1. SiH2Cl* → SiHCl* + H* on Rh(211): harmonic transition-state theory on r²SCAN+rVV10//rev-vdW-DF2 (remark: the same calculation in rev-vdW-DF2 missed its lab check on barriers; the slab's lower magnetic state isn't used) log10 of the reverse reaction rate per site in s⁻¹ at unit coverages and 300 °C 7.5
2. gas-phase reaction LuBr3 → LuBr2 + Br: r²SCAN-D4//PBE0-D3(BJ) (remark: not checked against measurements) bond dissociation energy at 298 K (as an enthalpy) 446.7 kJ/mol
3. OH-terminated disordered RuO2 layer on Ru(0001) at 3.8 OH/nm², modelling native ruthenium oxide, reaction WF6 → WF5* + F* (with further changes of bonds), 1.57 nm² cell: rev-vdW-DF2//r²SCAN+rVV10 (remark: r2SCAN+rVV10 missed its lab check on barriers; includes a rearrangement of the surface; its electronic state is in doubt; one patch of a glass that a learned potential made) ΔE‡ (from the adsorbed state) 0.50 eV
4. gaseous W(OH)3, name: trihydroxotungsten: CCSD(T)//ωB97X-D3(BJ) (remark: not checked against measurements) anion vertical electron detachment energy (VEDE) 1.11 eV
5. bare Cu2O(111), Hf atom (in Cl3Hf; bonded to 3 Cl, and to 2 O of the surface) of the adsorbed product of the step HfCl4 → HfCl3* + Cl*, coverage 0.81 per nm²: r²SCAN ΔSCF on r²SCAN+rVV10 geometries (remark: not checked against measurements; another termination may be more stable; the surface is metastable, as it has a lower form; the product may have lower forms; less sure, as electrons probably drifted into a level that the hole pulls down; less sure for a transition metal in a compound) Hf 4f7/2 core-level shift with respect to Hf bound to 4 Cl atoms in gaseous HfCl4 -2.80 eV, final-state term of ΔBE(Hf 4f7/2) vs. gas-phase HfCl4 (reference Hf bonded to 4 Cl) -2.05 eV
6. methylated amorphous SiO2 with 2.8 Si-CH3/nm² and 1.4 OH/nm² (model of SiOCH), inhibitor layer of (dimethylamino)trimethylsilane (bound by SiMe3(NMe2) + H* → SiC3H9* + C2H7N), 1.45 nm² cell: HSE06-D3(BJ)//r²SCAN+rVV10 (remark: r2SCAN+rVV10 missed its lab check on layers' densities and losses; another form might fill its gaps; one patch of a glass that a learned potential made; the slab may have a lower form) full-layer coverage, until sites run out or further molecules gain over 0.5 eV less than the first 0.7 molecules per nm²
7. rutile TiO2 with 1 Ge for Ti in 8 formula units, (110) film at 0% biaxial strain, space group C2/m: r²SCAN+rVV10 (remark: not checked against measurements; for one orientation of the dopants) proportion of the valence band edge derived from oxygen states 0.98, relative contribution of Ti orbitals to the CB edge 0.91, relative contribution of O orbitals to the CB edge 0.06
8. CH3CNHCH* → CH3CNHC* + H* on Ru(0001): r²SCAN+rVV10//rev-vdW-DF2 (remark: not checked against measurements) reaction energy relative to isolated adsorbed species, without coadsorbate interactions -0.44 eV
9. bare W(110) surface, reaction Hf(NMe2)4 → Hf(NMe2)3* + NMe2* (Hf(NMe2)4 = tetrakis(dimethylamido)hafnium) at a full inhibitor layer of 1,3-diisopropylimidazol-2-ylidene (bound by IiPr → C9H15N2* + ½ H2; 1.3 per nm²), 1.48 nm² cell: rev-vdW-DF2//r²SCAN+rVV10 (remark: not checked against measurements) ΔE_r for forming the adsorbed products from the non-interacting reactants -0.74 eV
10. elementary step cyclo[CH(CH2CH3)CH2CH2CH2CH2]* → cyclo[C(CH2CH3)CH2CH2CH2CH2]* + H* on the Al/Co-terminated CoAl(110) surface: r²SCAN+rVV10//rev-vdW-DF2 (remark: the same calculation in rev-vdW-DF2 missed its lab check; the slab's lower magnetic state isn't used) E_a from the adsorbed reactant 0.95 eV, transition-state energy relative to the gas-phase reactant 0.10 eV
11. amorphous HfAl2O5, reaction Al-O + H2O → Al-OH + H-O of one molecule with one Al-O bond, at one 1.73 Å bond picked for a low transition state and for a low product, with the attacked Al bonded to 4 O, and the leaving O to 3 Al at angles of 116° and 125° to the bond, in the product: r²SCAN+rVV10 (remark: a learned potential made the glass; other bonds change too; the molecule falls apart with next to no barrier; the attacked bond doesn't fully break) separation between the Al under attack and the departing O 1.82 Å, internuclear distance r between the attacked aluminum and the oxygen of the attacking molecule 1.82 Å, separation between the incoming molecule's O and the transferred H 2.57 Å, interatomic distance between the departing O and the migrating H 0.97 Å
12. β-trisilicon tetranitride, interstitial rhodium, net spin 1 μB at charge 0 and 0 μB at charge -1: DD-r²SCAN (remark: such values missed their lab check) photoluminescence linewidth at 0 K for recombination of a conduction-band electron with the defect in charge state 0 0.46 eV
13. isolated neutral P–Sc atom pair, lowest electronic state found, relative to the separate atoms: scalar-relativistic ωB97M-V (remark: not checked against measurements) two-body interaction energy at 0.45 Å separation 963.6 eV, two-body interaction energy at 0.5 Å separation 720.7 eV, two-body interaction energy at 0.6 Å separation 435.7 eV, two-body interaction energy at 0.7 Å separation 285.0 eV, two-body interaction energy at 0.8 Å separation 188.8 eV, two-body interaction energy at 0.9 Å separation 120.3 eV
14. otherwise hydrogen-covered Si0.75Ge0.25(001)-(2×1) surface, epitaxially strained to the Si lattice parameter (−1.0%), reaction Ge2H6(g) → GeH3* + GeH3* (dissociative adsorption; GeH3 goes to the Ge atom and GeH3 to the Si atom) at the two atoms of one dimer (bare Si and bare Ge), 2.36 nm² cell: transition-state theory on ωB97M-V//r²SCAN+rVV10 (remark: r2SCAN+rVV10 missed its lab check on barriers; one random arrangement of the alloy) common logarithm of the barrier-crossing frequency per free site, in s⁻¹, from the gas at 1 Torr and 400 °C -0.9, common logarithm of the barrier-crossing frequency per free site, in s⁻¹, from the gas at 1 Torr and 600 °C -0.3, common logarithm of the barrier-crossing frequency per free site, in s⁻¹, from the gas at 1 Torr and 800 °C 0.2, common logarithm of the barrier-crossing frequency per free site, in s⁻¹, from the gas at 1 Torr and 1000 °C 0.5, base-10 logarithm of the rate constant (s⁻¹) at 400 °C, with the adsorbed state as the initial state 5.4, base-10 logarithm of the rate constant (s⁻¹) at 600 °C, with the adsorbed state as the initial state 7.1
15. monoclinic hafnium dioxide, interstitial tantalum, net spin 1 μB at charge +4 and 0 μB at charge +3: DFT-r2SCAN (remark: the spin is unsure; the host also self-traps holes; such barriers missed their lab check, and real ones can be far lower) classical hole capture barrier at charge +3 from the configuration coordinate diagram 0.83 eV, Marcus activation energy for hole capture by the defect in charge state +3 0.89 eV
16. zinc-blende InP in F-43m, Ge on P's site: DFT-HSE06 (remark: not checked against measurements) charge-state transition level (0/-1) referenced to the VBM 0.38 eV, charge-state transition level (0/-1) under the CBM 1.04 eV [measured: InP (zincblende, F-43m): defect level above the valence band = 210 meV (for Ge, deep acceptor)]
17. isolated neutral H–N atom pair, lowest electronic state found, spin-unrestricted: scalar-relativistic r²SCAN net number of unpaired spins at a separation of 0.25 Å 2, net number of unpaired spins at a separation of 0.3 Å 2, net number of unpaired spins at a separation of 0.35 Å 2, net number of unpaired spins at a separation of 0.4 Å 2, net number of unpaired spins at a separation of 0.45 Å 2, net number of unpaired spins at a separation of 0.5 Å 2
18. diamond cubic Si in Fd-3m, interstitial Os, charge 0, spin 1, about Td symmetry, nucleus: Si with 4 Si at 2.36 Å, 6.08 Å from the atom with the most spin, mean of 24 alike: r²SCAN on HSE06 geometries net spin within the atom's Voronoi cell 0.005 electrons
19. gaseous Si(OH)2(OMe)2, name: dihydroxydimethoxysilane: ωB97M-V without VV10//ωB97X-D3(BJ) (remark: not checked against measurements) static isotropic electronic polarizability α_iso 9.51 Å³
20. wurtzite AlN alloyed with Y at 8.33% of cation sites, with Y filling contiguous (0001) planes in turn, stress-free, Al44Y4N48 cell: DFT-r2SCAN (remark: the same calculation in r2SCAN+rVV10 missed its lab check) ε∞ (E ⊥ c) 4.51, electronic dielectric constant along [0001] 4.58
21. 2H-aluminium nitride, interstitial hydrogen complexed with an aluminum monovacancy, charge -2, atom: Al with 4 N at 1.79 to 1.91 Å, 3.1 Å from the defect: DFT-r2SCAN QTAIM atomic charge of Al in the ground state 2.40 e, Al Bader charge variation ΔQ with respect to the perfect lattice 0.00 e
22. zinc-blende GaAs in F-43m, interstitial As, charge 0, spin 1/2, about Cs symmetry, nucleus: Ga with 4 As at 2.44 to 2.46 Å, 5.6 Å from the atom with the most spin, mean of 2 alike: PBEsol on HSE06 geometries net spin within the atom's Voronoi cell 0.015 electrons
23. Mo(110) slab with a p(2×1) array of O adatoms in threefold-coordinated hollows (½ monolayer), Hf atom (in Cl3Hf; bonded to 3 Cl, and to 2 O and Mo of the surface) of the adsorbed product of the step HfCl4 → HfCl3* + Cl*, coverage 0.89 per nm²: RPBE ΔSCF on r²SCAN+rVV10 geometries (remark: its lab check passed, but had no case like this; its calibration, in a metal, may not carry over; the product may have lower forms; less sure for a transition metal in a compound) Hf 4f7/2 core-level binding energy (CLBE, Fermi-level reference, aligned to one measured peak) 16.12 eV
24. substitutional Pt at a top-layer Si site of Ni/Si-terminated NiSi(111), axes b < a < c, Pt relaxes off the site: rev-vdW-DF2 (remark: a host atom moved far off its site; metastable, as a structure with a displaced host atom lies lower) signed vertical distance of Pt above the clean slab's top atoms -0.51 Å, off-centre displacement of the platinum atom 0.83 Å, Pt–Si NN distance 2.34 Å, Pt–Ni NN distance 2.55 Å, Pt Bader charge -0.98 e, maximum atomic displacement d_max in the host 1.48 Å
25. Pca2₁ Hf0.5Zr0.5O2 with 3.12% Ca on cation sites, compensated by vacancies on 1.56% of O sites, (001) film at -2% biaxial strain, one quasi-random Zr16Hf15CaO63 cell: DFT-PBEsol (remark: not checked against measurements) orientationally averaged static dielectric constant, clamped cell 22.9, static dielectric constant perpendicular to the film plane at constant strain 25.1, ε_∞ (mean) 5.27, long-axis (a) static dielectric constant, strain-clamped 19.8, ε_22^S (static) 23.7, ε_c at fixed strain (static, polar axis) 25.1
26. amorphous indium zinc oxide with an atomic In:Zn ratio of 1:3, O atom (bonded to 1 In and 3 Zn; 3.28 Å from the defect) at an O vacancy (charge 0; the missing O was bonded to 2 In and 2 Zn; nearest metals Zn at 1.6 Å, In at 2.0 Å, Zn at 2.2 Å, In at 2.6 Å and Zn at 2.7 Å): DFT-r2SCAN (remark: such values missed their lab check; a learned potential made the glass; it may ionize in a larger cell; the sign means little, as η is near 1) ¹⁷O quadrupolar coupling constant C_Q -2.37 MHz, asymmetry η_Q of the quadrupole coupling tensor 0.91
27. interstitial O2 in an amorphous In–Ga–Zn oxide with atomic ratio In:Ga:Zn = 2:3:1, charge 0, as a triplet O2 molecule, with O bonded to no metal, and O bonded to Zn at 2.21 Å: DFT-r2SCAN (remark: a learned potential made the glass) distance between the two bonded oxygen atoms 1.226 Å, highest defect-mode frequency in the harmonic, fixed-host approximation 1420 1/cm, avg. Bader charge per atom of that O -0.10 e
28. gas-phase bond fission of CF3OO yielding CF3O + O, parent molecule: trifluoromethylperoxyl radical: CCSD(T)//ωB97X-D3(BJ) (remark: not checked against measurements) BDE at 0 K 2.53 eV
29. Br⁻ formation from gaseous BBr3(CO) by electron-induced ion-pair dissociation, leaving BBr2(CO)⁺: PBE0-D3(BJ)//ωB97X-D3(BJ) (remark: not checked against measurements) 0 K thermochemical threshold energy 7.39 eV
30. amorphous multicomponent oxide with In, Ga and Zn cations in a mole ratio of 1:2:1, O atom (bonded to 2 Ga and 1 Zn; 3.82 Å from the defect) at an O vacancy holding one H (charge +1; as H on metal; the missing O was bonded to 3 Ga; nearest metals Ga at 1.9 Å, Ga at 2.3 Å, Ga at 2.3 Å, Zn at 2.5 Å and Ga at 3.4 Å): HSE06 on r²SCAN geometries (remark: such values missed their lab check; a learned potential made the glass) ¹⁷O quadrupolar coupling constant C_Q 5.07 MHz
31. glassy InGaZnO4, O atom (bonded to 2 In, 1 Ga and 1 Zn; 3.25 Å from the defect) at interstitial H (charge +1; as a hydroxyl; nearest metals Ga at 2.5 Å, Zn at 2.5 Å, Zn at 2.7 Å, Ga at 2.7 Å and Ga at 2.8 Å): DFT-r2SCAN (remark: not checked against measurements; a learned potential made the glass; includes a lasting rearrangement of the glass; without the cell's charged background, about 0.2 eV higher per unit of positive charge; with the core hole its sign may differ) O 1s BE shift (initial state only) vs. mean O BE of the defect-free film 0.18 eV, initial-state chemical shift of the O 1s XPS binding energy from the same atom's defect-free value -0.19 eV
32. the aqueous cleavage of the In-O bond of In(OH)F(H2O)-OIn(OH)2(H2O) (a cluster model of In2O3) by water, 3 further explicit waters, in pure water, hydrolysis: B3LYP-D4/C-PCM (remark: this method missed its lab check; the metal has fewer neighbors than in many solids, so may react far more easily than its film; the metal may hold too few waters; ωB97M-V's barriers on metals are below measured ones; forms with a further bridge, which can be much lower, were left out) Gibbs free energy increase at 25 °C between the two points that define the ωB97M-V barrier 44.0 kJ/mol